Simulation summary

[r²SCAN] Ti4Ta2MoWSi8 (space group Amm2): density of states within about 0.4 eV of the Fermi level = 0.430 states/eV per atom, energy of mixing from Ti2TaMoSi4 and Ti2TaWSi4 in the Pmm2 structure = -0.314 meV/atom
[GGA-PBEsol] ordered TiSi₀.₅Ge₀.₅ (space group Pmmm, No. 47), V_Si×, simulation box of 32 atoms: density of states within about 0.4 eV of the Fermi level = 0.736 states/eV per atom
[SCAN] rhombohedral Ni₃S₂, Cl_S, doped with 25% chlorine and biaxially strained by -3% in the (0001) plane: density of states within about 0.4 eV of the Fermi level = 0.596 states/eV per atom
[GGA-PBEsol] Ru4PdNi3Si4 (space group Pm), neutral Si vacancy (next to 6 Ni, 1 Pd and 2 Ru), 24-atom cell: density of states within about 0.4 eV of the Fermi level = 0.872 states/eV per atom